Calculated properties

According to LAK on r2SCAN geometries, an O atom (bonded to 1 In, 1 Ga and 1 Zn; to 2 In and 1 Ga without the defect; 2.09 Å from the defect) at an O vacancy holding two H (charge +2; as one H on metal and a hydroxyl; the missing O was bonded to 2 In and 1 Zn; nearest metals In at 2.1 Å, Zn at 2.1 Å, In at 2.2 Å, Ga at 2.9 Å and Zn at 3.4 Å) in amorphous InGaZnO4 quenched at 3 K/ps (remark: such values missed their lab check; a learned potential made the glass) has a ¹⁷O quadrupolar coupling constant C_Q of 3.20 MHz. At the ωB97M-V//r2SCAN+rVV10 level, (dimethylamino)trimethylsilane adsorbed on (0001) face of 4H-SiC with a single OH on every outermost silicon (0.98 nm² cell) (remark: not checked against measurements; on the hexagonally stacked one of this polytype's two terraces) shows a molecular adsorption energy (negative if bound) of -0.68 eV. At the G0W0 from r2SCAN + r2SCAN+rVV10 relaxation energies level, B substituting for Ge (BGe) in rhombohedral GeTe (remark: spin-orbit coupling matters here, and is left out; not converged with the cell's size; not checked against measurements) shows a charge-state transition level (+/0) referenced to the VBM of 0.51 eV. According to optB88-vdW//r2SCAN+rVV10, pinacolborane adsorbed on amorphous HfO2 surface bearing 6.7 OH groups per nm² (1.19 nm² cell) (remark: not checked against measurements; includes a surface proton's move; one patch of a glass that a learned potential made) has a molecular adsorption energy (negative if bound) of -1.46 eV.